First-principles data

We ran r2SCAN meta-GGA on the (111) surface of K2VBr6 (Fm-3m) (17.6 Å film) and found that its largest spin moment on one atom is 1.179 μB.
We ran GGA-PBEsol on Ga-site Ir (Ir_{Ga}) in rhombohedral InGaZnO4 (R3m, No. 160) (1 in every 4 substituted) (remark: doubtful: differences from other cells or methods may come from unequal k-meshes, smearings or other settings) and found that its largest spin moment on one atom is 1.046 μB.
We ran r2SCAN meta-GGA on a sheet of YFeF6 (C2/m) (2 layers) and found that its largest spin moment on one atom is 4.128 μB.
We ran HLE17 on a neutral missing O atom (v_{O}) (site 3 of 5) in triclinic ScAgH4Cr2O10 (P-1, No. 2) (supercell size: 36 atoms) (remark: doubtful: differences from other cells or methods may come from unequal k-meshes, smearings or other settings) and found that its largest spin moment on one atom is 1.266 μB.
We ran BLYP on a thin (010)-oriented layer of Ti5TaCo6 (film thickness ~12 Å, {110}-oriented with respect to the parent cubic axes, Ni in place of the outermost Co) (remark: doubtful) and found that its largest spin moment on one atom is 0.068 μB.
We ran HSE06 hybrid DFT on monoclinic RbKMoCl4Br2 (C2, No. 5) and found that its largest spin moment on one atom is 1.516 μB.
When monoclinic AgTl2CrCl6 (C2/m, No. 12) is calculated with HSE06 hybrid DFT, the largest spin moment on one atom is 2.863 μB.
When O-site P (P_{O}) (site 2 of 5) in triclinic Li4MoO5 (P-1, No. 2) (1 in every 20 substituted) is calculated with BEEF-vdW (remark: doubtful: differences from other cells or methods may come from unequal k-meshes, smearings or other settings), the largest spin moment on one atom is 0.333 μB.
When cubic HfCrFeAl (F-43m, No. 216) is calculated with r²SCAN-L, the largest spin moment on one atom is 3.004 μB.
When the (010) surface of Na2AuCoO4 (Amm2) (3.6 Å film) is calculated with r2SCAN meta-GGA (remark: not the ground state), the largest spin moment on one atom is 1.618 μB.
We ran r2SCAN meta-GGA on a monoclinic VTaO4(001) slab (P2_1/c, No. 14) (5.0 Å thick) and found that its largest spin moment on one atom is 1.545 μB.
We ran HSEsol on Mn substituting for Rh in Rh3Bi2S2 (R-3m) (1 in 12) and found that its largest spin moment on one atom is 3.968 μB.